Simulation summary

When CaZn$_{2}$P$_{2}$ (space group P$\bar{3}$m1, trigonal) is calculated with phonons at Γ and the response to a field (r2SCAN+rVV10), the static dielectric constant ε$_{s}$ (AMSET input) is 17.0 and the effective polar phonon frequency in energy units is 41 meV.
When SrLaEuNbO6 (space group P-1) is calculated with DFT-r2SCAN, the K$_{0}$ is 134 GPa.